Calculations on gaseous CoCp(CO)(NCMe) (name: (acetonitrile)(carbonyl)(cyclopentadienyl)cobalt) with binary-encounter-Bethe (BEB) theory on G0W0 levels//ωB97X-D3(BJ) (remark: not checked against measurements; a ground state's spin is unsure) yield a total electron-impact ionization cross section at 8 eV of 0.593 Å², a total electron-impact ionization cross section at 10 eV of 1.62 Å², a total electron-impact ionization cross section at 12 eV of 2.68 Å², a total electron-impact ionization cross section at 15 eV of 5.00 Å², a total electron-impact ionization cross section at 20 eV of 10.1 Å² and a total electron-impact ionization cross section at 30 eV of 18.0 Å².